Task: estimate the DFT-r2SCAN result for TaNb3SbN3 (Cm, no. 8) (remark: without LO-TO splitting).
Answer: maximum zone-center phonon frequency (no LO-TO splitting) 595 cm⁻¹

Task: estimate the mBEEF result for La3AlO (Pm-3m, no. 221).
Answer: volume per atom 25.2 Å³/atom

Task: estimate the DFT-HSE06 result for Ga3PAs2 (P3m1, no. 156).
Answer: calculated minimum direct band gap 1.690 eV

Task: estimate the DFT-r2SCAN result for NbMo2Si6 (C222, no. 21) (-2% biaxial strain in the (001) plane).
Answer: density of states within about 0.2 eV of the Fermi energy 0.282 states/eV per atom, total energy per atom referenced to zero strain 16.12 meV per atom and average in-plane stress (tensile positive) -9.800 GPa

Task: estimate the DFT-HSE06 result for Ba3SrN4Cl2 (P1, no. 1).
Answer: volume per atom 22.8 Å³/atom

Task: estimate the PBEsol on HSE06 bands + SOC result for 3R-MoSe2 (R3m) (+1.5% uniaxial strain along [11-20]) (remark: doubtful).
Answer: mean transverse hole mobility μ_h (⊥ loading axis, T = 300 K) 168.6 cm²/(V s)

Q: What does MS0 give for Cu2ScGaS4 (I-4, no. 82)?
A: The heat of formation is -0.90 eV atom⁻¹.

Q: What does DFT-r2SCAN give for LaTaSi3 (P63/mmc, no. 194)?
A: The calculated electronic band gap is 0.00 eV.